Calculated properties

formula	system	theory	remark	binding energy of H relative to interstitial H at 4.7 Å into the amorphous InGaZnO$_{4}$, positive for bound, E$_{F}$ at the a-InGaZnO$_{4}$ VBM [eV]	E$_{b}$(H) referenced to H interstitial 4.7 Å inside a-InGaZnO$_{4}$, bound > 0, E$_{F}$ = midgap of a-InGaZnO$_{4}$ [eV]	E$_{b}$ (positive if bound) vs. interstitial H 4.7 Å into amorphous InGaZnO$_{4}$, E$_{F}$ at the conduction band minimum of amorphous InGaZnO$_{4}$ [eV]
near-interface W_Ga plus H in an a-Al$_{2}$O$_{3}$/a-InGaZnO$_{4}$ stack	0.5 Å into the amorphous InGaZnO4 from interface 1	HSE06	one site in one model; includes a wider rearrangement of the stack; the passivant doesn't stay bonded at the defect; not checked against measurements	-1.16	-1.16	-1.16